Calculated properties

| Crystal | Space group | System | Functional | WF [eV] |
|---|---|---|---|---|
| La8GeSe3S4 | R-3m | (01-12) surface, ending in La4Se2S2 over La4GeSeS2 | r2SCAN+rVV10 | 2.18 |